Mg2PdGa6 (space group C2/m) / r²SCAN / mean atoms-in-molecules (AIM) charge on Mg 1.58 e / mean atoms-in-molecules (AIM) charge on Pd -1.32 e / mean atoms-in-molecules (AIM) charge on Ga -0.30 e
Ba2Sr3Si7 (space group P-62m) / r²SCAN / optical absorption per unit volume of a small spherical particle in water between 400 and 700 nm 11 μm²/μm³ / optical absorption per unit volume of a small spherical particle in water between 700 and 1350 nm 6.2 μm²/μm³
Y3PdAgAuIn3 (space group P-6) / r²SCAN / stiffness matrix element C11 146 GPa / stiffness matrix element C12 53.8 GPa / stiffness matrix element C13 74.9 GPa / stiffness matrix element C33 101 GPa / stiffness matrix element C44 57.9 GPa
Cs4Mo5O15(P2O7) (space group C2221) / r2SCAN shifted to the HSE06 gap / index of refraction for a-polarized light (589 nm) 1.89 / refractive index along the b axis at 589 nm 1.84 / refractive index along the c axis at 589 nm 1.82
ZnNb4Te8 (space group F-43m) / HSE06 / calculated Eg 0.52 eV
InSnSe2 (space group R-3m) / r2SCAN+rVV10 / λ_dip (reflectance) 510 nm / reflectivity at the dip wavelength 45 %
Mg4NiAg (space group P4/mmm) / r²SCAN / unscreened free-electron (Drude) plasma energy 6.68 eV / lowest principal unscreened plasma frequency 6.53 eV / energy of the lowest plasmon mode 11.02 eV / −ε1/ε2 at 633 nm 0.32 / solar-weighted absorptance of an optically thick sample 27 % / daylight transmittance of a 10 nm film 18 %
Tl2CeUO6 (space group Fm-3m) / r²SCAN / number of 2p electrons per oxygen atom in filled states 4.6 / occupied O 2p band center relative to the valence band maximum -2.22 eV